{"compound": "ordered Mg₀.₅Cd₀.₅Zn₂P₂", "space_group": "C2/m", "method": "SOGGA", "energy of mixing from MgZn2P2 and CdZn2P2 in the P-3m1 structure [meV/atom]": 5.822}